DFT results

Calculations on v_O (q = 0) (site 1 of 3) in Hf3ZrO8 (No. 12) (36-atom cell, from the pure elements) with BEEF-vdW (remark: doubtful: it includes the strain energy of another functional's geometry) yield a formation energy of 6.96 eV.
Calculations on a neutral Zr vacancy (8-fold site) in Ni2Zr3Ge4 (C2/m) (27-atom cell, from the pure elements) with SevenNet-0 (machine-learned potential) yield a formation energy of 2.00 eV.
Calculations on a neutral H interstitial in AlB2-type BaGa2 (P6/mmm) (24-atom cell, Ba-rich) with HSE06 hybrid DFT (remark: doubtful: it includes the strain energy of another functional's geometry) yield a formation energy of -0.31 eV.
With MACE-MPA-0 (machine-learned potential), we obtain for Mo_Zr (q = 0) in ZrMo2N3 (No. 193) (36-atom cell, from the pure elements) a formation energy of 1.64 eV.